With r2SCAN+rVV10, we obtain for the reaction Cl* + H* → HCl (ligand's removal by adsorbed hydrogen; following HCl → Cl* + H*) on bare Cu(111) surface (0.88 nm² cell) a transition-state Bader charge of the reacting Cl atom of -0.42 e and a transition-state Bader charge of the reacting H atom of 0.10 e.